Calculated properties

compound, system, method, remark, result
adsorbate-free Mo(110), "surface Mo atom (bonded to 10 Mo, and to 2 O of the adsorbate; 0.1 Å above the adsorbate-free surface's top heavy atom) beside reacted SO2 (split into 2 × O (on Mo) and S (on Mo)), surface concentration Γ = 0.89 nm⁻²", r²SCAN ΔSCF on r²SCAN+rVV10 geometries, other products may be lower, "Mo 3d5/2 core-level binding energy (CLBE, Fermi-level reference, aligned to one measured peak) 228.16 eV; molybdenum 3d5/2 core-electron binding energy shift (ΔCEBE) from the same level in the substrate 0.27 eV; initial-state component of the Mo 3d5/2 binding energy shift with respect to the substrate line 0.40 eV; final-state (screening) contribution to the Mo 3d5/2 binding energy shift from the substrate line -0.13 eV"
adsorbate-free Ir(111), "Mo atom (in Cl4Mo; bonded to 4 Cl, and to 2 Ir of the surface) of the adsorbed product of the step MoCl5 → MoCl4* + Cl*, surface concentration Γ = 0.98 nm⁻²", PBEsol ΔSCF on r²SCAN+rVV10 geometries, "its lab check passed, but had no case like this; its calibration, in a metal, may not carry over; the product may have lower forms; about the mean of a spin-split line; less sure for a transition metal in a compound", "Mo 3d5/2 core-level binding energy (CLBE, Fermi-level reference, aligned to one measured peak) 228.70 eV"
"hydroxylated α-cristobalite SiO2(101) (single silanols, 4.9 OH/nm²)", "Mo atom (in C8H19MoN2S; bonded to 2 N and S, and to O of the surface) of the adsorbed product of the step O-Mo(NtBu)2(NMe2)* + H2S → O-Mo(NtBu)2(SH)* + HNMe2 (earlier: Mo(NtBu)2(NMe2)2 binds at O-H and loses NMe2 as HNMe2), surface concentration Γ = 0.61 nm⁻²", PBEsol ΔSCF on r²SCAN+rVV10 geometries, "its lab check passed, but had no case like this; its calibration, in a metal, may not carry over; the product may have lower forms; less sure for a transition metal in a compound", binding energy Eb of the molybdenum 3d5/2 level with respect to the vacuum level of the surface without adsorbates (calibrated to one measured line) 235.88 eV
Mo(110)/a-Al2O3/Mo(110) MIM structure with 6.2 added oxygen atoms per nm², Mo atom (bonded to 3 O at 2.18 to 2.40 Å and 7 Mo at 2.63 to 3.29 Å; 3.1 Å from the defect's centre; in the electrode's outer plane) at La on Mo's site (0.6 Å outside the electrode's outer plane) in a stack, LAK ΔSCF on r²SCAN geometries, "atoms' shifts narrowly missed their lab check; one small model of the interface; the stack has a lower, rebuilt form", "Mo 3d5/2 core-electron binding energy (CEBE) from the Fermi level, with one-line calibration to experiment 228.12 eV; ΔBE of Mo 3d (reference: mean line inside the electrode, defect absent) 0.01 eV"
anatase TiO2(001) hydroxylated to 4.7 terminal OH groups/nm², "Mo atom (bonded to 6 F, and to O of the surface) of intact adsorbed MoF6, surface concentration Γ = 0.78 nm⁻²", r²SCAN ΔSCF on r²SCAN+rVV10 geometries, "its lab check passed, but had no case like this; the real surface's full reconstruction is left out; its calibration, in a metal, may not carry over; at best metastable, as a reacted form is lower; less sure, as electrons probably drifted into a level that the hole pulls down; functionals disagree widely; less sure for a transition metal in a compound", binding energy Eb of the molybdenum 3d5/2 level with respect to the vacuum level of the surface without adsorbates (calibrated to one measured line) 240.34 eV